A neutral nitrogen vacancy (V_N) (site 5 of 5) in rhombohedral YSc3AlN5 (No. 160) (30-site supercell, all Δμ = 0 relative to the elemental phases) was studied in SevenNet-l3i5 (machine-learned potential), where its formation energy equals 3.34 eV.